r2SCAN+rVV10//rev-vdW-DF2 run on dissociation of adsorbed CH3CH into adsorbed CH2CH and H on Ru(10-11) (remark: not checked against measurements) finished: reaction energy (each species adsorbed separately) = -0.35 eV